Calculated properties

Al1 Ga1 In1 O6 Sc1 [R3, no. 146], 2/2 SL | GGA-PBE | ΔHf: -2.44 eV/atom
As1 Bi1 Ga4 P1 Sb1 [Cm, no. 8], 1/1 SL | r2SCAN meta-GGA | ΔHf: -0.22 eV/atom
CeCuZnP2 [P3m1] | DFT-LDA (remark: doubtful: it includes the strain energy of another functional's geometry) | ΔHf: -0.70 eV/atom
S1 Se1 W1 [P-6m2, no. 187] | r2SCAN meta-GGA (remark: doubtful: it includes the strain energy of another functional's geometry) | ΔHf: -0.75 eV/atom
Ge2 Ni2 Pt1 Ru1 Si2 [Pm, no. 6], 1/1 SL | r2SCAN meta-GGA (remark: doubtful: it includes the strain energy of another functional's geometry) | ΔHf: -0.42 eV/atom
PdRuCo8 [P2/m], 1 + 1 superlattice | MACE-MPA-0 (machine-learned potential) | ΔHf: 0.10 eV/atom
P2 Ta1 [C2/m, no. 12] | PET-OMAD-S (machine-learned potential) | ΔHf: -0.78 eV/atom
Ge1 Si1 Ta1 Ti1 [Pmm2, no. 25] | RPBE (remark: doubtful: it includes the strain energy of another functional's geometry) | ΔHf: -0.29 eV/atom
As1 Ga3 P1 Sb1 [Imm2, no. 44] | r2SCAN meta-GGA | ΔHf: -0.35 eV/atom
Mg1 O1 Se1 [R3m, no. 160] | MACE-MPA-0 (machine-learned potential) | ΔHf: -1.32 eV/atom
Hf1 Mo1 N2 [P-6m2, no. 187] | GGA-PBE | ΔHf: -0.92 eV/atom
Cl1 I1 K1 Li1 [R3m, no. 160] | r2SCAN+D3(BJ) (remark: doubtful: it includes the strain energy of another functional's geometry) | ΔHf: -1.89 eV/atom
In1 N3 Y2 [Immm, no. 71] | SevenNet-l3i5 (machine-learned potential) | ΔHf: -1.05 eV/atom
ordered BaTe0.25Se0.75 [Pm-3m, no. 221] | PET-OMat-S (machine-learned potential) | ΔHf: -1.96 eV/atom
Ge4 Ni1 Pd1 Pt2 [P2_1, no. 4], 2/2 SL | DFT-LDA | ΔHf: -0.47 eV/atom
Pd1 Ti2 Zn1 [P4/mmm, no. 123] | GGA-PBEsol | ΔHf: -0.36 eV/atom